Calculated properties

hexagonal WZr$_{2}$B$_{6}$ in P6/mmm, no. 191 / r2SCAN / Bader volume averaged over Zr sites: 11.3 Å³ / Bader volume averaged over W sites: 13.6 Å³ / Bader volume averaged over B sites: 8.5 Å³
triclinic HgBi$_{2}$F$_{12}$ in P$\bar{1}$, no. 2 / r2SCAN+rVV10 / Bader volume averaged over Bi sites: 11.7 Å³ / Bader volume averaged over Hg sites: 17.7 Å³ / Bader volume averaged over F sites: 14.7 Å³
Sc4GeSiC in Cmcm / r2SCAN / Bader volume averaged over Sc sites: 11.5 Å³ / Bader volume averaged over Ge sites: 35.3 Å³ / Bader volume averaged over Si sites: 35.5 Å³ / Bader volume averaged over C sites: 15.5 Å³
C14H9CuN6S in P-1 / r2SCAN+rVV10 / Bader volume averaged over Cu sites: 13.4 Å³ / Bader volume averaged over C sites: 9.4 Å³ / Bader volume averaged over N sites: 15.6 Å³ / Bader volume averaged over H sites: 6.0 Å³ / Bader volume averaged over S sites: 25.6 Å³
orthorhombic Cu$_{5}$Pd$_{6}$Sb in Cmmm, no. 65 / r2SCAN / Bader volume averaged over Pd sites: 15.8 Å³ / Bader volume averaged over Cu sites: 11.2 Å³ / Bader volume averaged over Sb sites: 16.1 Å³
rhombohedral FrBrCl$_{2}$ in R$\bar{3}$m, no. 166 / r2SCAN+rVV10 / Bader volume averaged over Fr sites: 40.4 Å³ / Bader volume averaged over Br sites: 31.9 Å³ / Bader volume averaged over Cl sites: 30.1 Å³
tetragonal InLa$_{2}$Si$_{2}$ in P4/mbm, no. 127 / r2SCAN / Bader volume averaged over La sites: 23.6 Å³ / Bader volume averaged over In sites: 29.4 Å³ / Bader volume averaged over Si sites: 25.7 Å³
orthorhombic PtK$_{2}$O$_{2}$ in Cmc2$_{1}$, no. 36 / r2SCAN / Bader volume averaged over K sites: 17.9 Å³ / Bader volume averaged over Pt sites: 21.5 Å³ / Bader volume averaged over O sites: 13.3 Å³
orthorhombic ZnZrMg$_{2}$ in Pmma, no. 51 / r2SCAN / Bader volume averaged over Mg sites: 11.9 Å³ / Bader volume averaged over Zr sites: 25.5 Å³ / Bader volume averaged over Zn sites: 30.4 Å³
VFe3Al2 in Cmmm / r2SCAN / Bader volume averaged over V sites: 9.7 Å³ / Bader volume averaged over Fe sites: 16.3 Å³ / Bader volume averaged over Al sites: 6.6 Å³
monoclinic potassium azidotetrazolate in P2$_{1}$/c, no. 14 / r2SCAN / Bader volume averaged over K sites: 21.5 Å³ / Bader volume averaged over C sites: 5.4 Å³ / Bader volume averaged over N sites: 14.7 Å³
tetragonal AuIrHf$_{4}$ in P4/mmm, no. 123 / r2SCAN / Bader volume averaged over Hf sites: 17.2 Å³ / Bader volume averaged over Ir sites: 23.9 Å³ / Bader volume averaged over Au sites: 24.6 Å³
trigonal Ir$_{8}$Mg$_{3}$Sc in P3m1, no. 156 / r2SCAN / Bader volume averaged over Sc sites: 10.5 Å³ / Bader volume averaged over Mg sites: 5.8 Å³ / Bader volume averaged over Ir sites: 20.9 Å³
monoclinic Ga$_{3}$Ti$_{4}$Zr$_{2}$C$_{3}$ in C2/c, no. 15 / r2SCAN / Bader volume averaged over Zr sites: 14.5 Å³ / Bader volume averaged over Ti sites: 9.5 Å³ / Bader volume averaged over Ga sites: 21.8 Å³ / Bader volume averaged over C sites: 13.3 Å³
monoclinic Tl$_{2}$Rb$_{3}$I$_{5}$ in C2/m, no. 12 / r2SCAN+rVV10 / Bader volume averaged over Rb sites: 30.3 Å³ / Bader volume averaged over Tl sites: 34.9 Å³ / Bader volume averaged over I sites: 58.8 Å³
tetragonal Ni$_{12}$TaSi$_{3}$ in P4/mmm, no. 123 / r2SCAN / Bader volume averaged over Ta sites: 11.9 Å³ / Bader volume averaged over Ni sites: 10.7 Å³ / Bader volume averaged over Si sites: 11.0 Å³
orthorhombic AlPt$_{3}$Ca$_{3}$ in Cmcm, no. 63 / r2SCAN / Bader volume averaged over Ca sites: 14.1 Å³ / Bader volume averaged over Pt sites: 33.2 Å³ / Bader volume averaged over Al sites: 11.6 Å³
trigonal ZnNiSb$_{2}$ in P$\bar{3}$m1, no. 164 / r2SCAN / Bader volume averaged over Ni sites: 13.5 Å³ / Bader volume averaged over Zn sites: 14.5 Å³ / Bader volume averaged over Sb sites: 25.3 Å³
LiBiUS4 in Imma / r2SCAN+rVV10 / Bader volume averaged over Li sites: 4.2 Å³ / Bader volume averaged over Bi sites: 21.6 Å³ / Bader volume averaged over U sites: 19.7 Å³ / Bader volume averaged over S sites: 33.6 Å³
triclinic ZnCa$_{2}$BaF$_{8}$ in P$\bar{1}$, no. 2 / r2SCAN / Bader volume averaged over Ba sites: 23.6 Å³ / Bader volume averaged over Ca sites: 12.1 Å³ / Bader volume averaged over Zn sites: 9.8 Å³ / Bader volume averaged over F sites: 15.1 Å³
C14H13IN2PdS in P-1 / r2SCAN+rVV10 / Bader volume averaged over N sites: 12.1 Å³ / Bader volume averaged over H sites: 7.0 Å³ / Bader volume averaged over Pd sites: 21.8 Å³ / Bader volume averaged over C sites: 10.3 Å³ / Bader volume averaged over S sites: 21.1 Å³ / Bader volume averaged over I sites: 48.7 Å³
FeMo2Te4 in P1 / r2SCAN+rVV10 / Bader volume averaged over Fe sites: 11.9 Å³ / Bader volume averaged over Mo sites: 15.1 Å³ / Bader volume averaged over Te sites: 33.1 Å³
monoclinic PdBa$_{3}$O in C2/c, no. 15 / r2SCAN+rVV10 / Bader volume averaged over Ba sites: 36.2 Å³ / Bader volume averaged over Pd sites: 49.4 Å³ / Bader volume averaged over O sites: 20.0 Å³
monoclinic TaGa$_{11}$La$_{6}$O$_{28}$ in C2, no. 5 / r2SCAN / Bader volume averaged over La sites: 18.8 Å³ / Bader volume averaged over Ga sites: 8.3 Å³ / Bader volume averaged over Ta sites: 8.9 Å³ / Bader volume averaged over O sites: 14.0 Å³